Computed values

diamond-cubic germanium, Mo on a lattice site, in its lowest form at each charge by HSE06 (remark: the spin is unsure) => change in defect formation energy at -1.5% volumetric strain under hydrostatic deformation, charge state -1, Fermi level at the VBM 28 meV, formation energy relative to the unstrained crystal at -2% biaxial strain in the (001) plane, most stable orientation, defect charge -1, Fermi energy at the valence band edge -105 meV
4H-silicon carbide (space group P63mc), complex of N at the C position and N at the C position, in its lowest form at each charge by HSE06 (remark: not checked against measurements) => change in defect formation energy at -1.5% volumetric strain under hydrostatic deformation, charge state 0 -20 meV, change in defect formation energy at +1.5% volumetric strain under hydrostatic deformation, charge state 0 12 meV, strain-induced shift in formation energy under -2% in-plane biaxial strain on (001), charge state q = 0 30 meV, formation energy at -1% strain under [100] uniaxial stress relative to the unstrained crystal, charge state 0, energetically most favourable orientation -52 meV